HISS gives aluminum-site molybdenum in wurtzite AlN (N↑ − N↓ equivalent to 0 μB at q = +3 and 1 μB at q = +2) a generalized coordinate change ΔQ, charge states +3/+2 of 1.17 amu^½ Å and a maximum ionic displacement between the +3 and +2 charge states of 0.08 Å.
r2SCAN on HSE06 geometries predicts that Co on Hf's site in HfZrO4 in Pc (polar orthorhombic phase, Hf and Zr in alternate (001) planes, charge -1, spin 2, about C1 symmetry, nucleus: Co with 6 O at 1.86 to 2.22 Å, part of the defect and with the most spin) (remark: not checked against measurements) has an e²Qq/h (⁵⁹Co) of 157 MHz.
HSE06-D3(BJ) predicts that the band of the rock of NH2 bonded to Hf (mixed with the Hf-N stretch of NH2 bonded to Hf; 2 modes per cell) at the reacting site after the step O-HfBr3* + NH3 → O-HfBr2(NH2)* + HBr (earlier: HfBr4 binds at O-H and loses Br as HBr) on Q³ α-cristobalite SiO2(101) surface (4.9 SiOH nm⁻²) (1.6 nm² per periodic cell) (remark: not checked against measurements; the product may have lower forms; less sure, as it couples to atoms that were held) has an infrared intensity I_⊥ (per cell, field perpendicular to the surface plane) of 3.5 km/mol.
r2SCAN predicts that gold at a substitutional site neighboring selenium at a substitutional site in c-Si (N↑ − N↓ equivalent to 2 μB at q = +1 and 1 μB at q = 0) (remark: the spin is unsure; such values missed their lab check) has a photoluminescence linewidth at 0 K for recombination of a valence-band hole with the defect in charge state 0 of 0.11 eV.
r2SCAN+rVV10 predicts that Si2H6 on hydroxylated β-Ga2O3(010) carrying 5.8 on-top and 5.8 bridging OH groups per square nanometre (adsorbed without dissociation, 0.73/nm²) has a minimum nonbonded H(ads)···Ga(surf) distance of 2.40 Å, a largest change in d(Si–Si) from the free to the adsorbed molecule of 0.007 Å and a largest Si-H bond length change upon adsorption of 0.006 Å.
PBEsol ΔSCF on r2SCAN+rVV10 geometries gives an F atom (bonded to B, and to Hf of the surface) of intact adsorbed BF3 on hydroxylated monoclinic HfO2(001) surface (7.6 bridging OH/nm²) (coverage = 0.95/nm2) (remark: not checked against measurements) a ΔBE(F 1s) vs. F bonded to B in BF3(g) of -3.50 eV.
LDA on rescaled PBEsol geometries predicts that the Mn solute atom at the (111) surface of cubic Rh in Fm-3m (Mn adsorbed against a close-packed step (type B, triangular microfacet), adatom spacing 8.0 Å along the step, unreconstructed vicinal (332) with 12.3 Å terraces) has a magnetic moment on the Mn atom of 3.6 μB.
HSE06 gives cobalt at a substitutional site in diamond (C) (charge -2, spin 3/2, about Td symmetry, nucleus: C with 4 C at 1.49 to 1.56 Å, 2.56 Å from the atom with the most spin, mean of 12 alike) an isotropic ¹³C hyperfine coupling constant of 0.37 MHz, a ¹³C anisotropic hyperfine parameter b (A∥ = a + 2b) of 0.85 MHz, a local spin population from Voronoi analysis of 0.012 electrons and a p-orbital spin population in the atom's PAW sphere of -0.002 electrons.
r2SCAN predicts that an O atom (bonded to 2 In and 1 Zn; 3.98 Å from the defect) at interstitial H (charge +1; as a hydroxyl; nearest metals Zn at 2.4 Å, Zn at 2.4 Å, Zn at 2.7 Å, In at 2.8 Å and Ga at 2.9 Å) in amorphous InGaZnO4 with a low mass density of 5.24 g cm⁻³ (remark: such values missed their lab check; a learned potential made the glass; includes a lasting rearrangement of the glass) has a ¹⁷O quadrupole coupling C_Q (eQV_zz/h) of 5.15 MHz and an asymmetry parameter of the nuclear quadrupole interaction of 0.34.
BEEF-vdW on rev-vdW-DF2 geometries gives an ordered monolayer of the thiol C11H24OS (R-SH → RS* + ½ H2, R = 11-hydroxyundecyl) on pristine (111) facet of Au (molecular coverage 3.92 nm⁻², 2 per periodic cell) (remark: this kind of calculation missed its lab check; without the metal adatoms that real thiolates bind; such changes were mostly too negative; without the herringbone reconstruction) a WF shift vs. uncoated substrate of -0.97 eV.
PBE0-D3(BJ)//ωB97X-D3(BJ) predicts that the gas-phase abstraction SiCl(CH3)3 + CF3 → SiCl(CH2)(CH3)2 + CHF3 has an enthalpy change from reactants to products at 298 K of -11.7 kJ mol⁻¹.
r2SCAN predicts that an additional B atom in a-WN (in one cell, at the highest saddle of the easiest endless path, with nearby atoms N 1.48, N 1.50, W 2.14, W 2.31, W 2.60 Å away, without zero-point energy) (remark: not checked against measurements; for H in metallic glasses such barriers are mostly above the measured ones; a learned potential made the glass) has an effective permeation barrier per atom, relative to α-rhombohedral B of 2.41 eV.